Zr3Ti3GeSi2 (P31m), neutral missing Zr atom, 27 atoms per supercell, pure elements as reference
functional: r²SCAN
defect formation energy: 4.64 eV

Ir-Co compound IrCo (I41/amd)
functional: PBEsol
magnetic moment: 0.40 Bohr magnetons per atom

InBiSe2 (R-3m), (10-10) surface, 6.1 Å film
functional: HISS+SOC
E_vac − E_CBM: 4.30 eV

Zn3GaAlN4 (zinc gallium aluminum nitride) (Cc), neutral missing N atom (site 1 of 4), supercell of 36 atoms
functional: r2SCAN+rVV10
net spin magnetic moment per cell: 1 Bohr magnetons
maximum local spin moment: 0.043 Bohr magnetons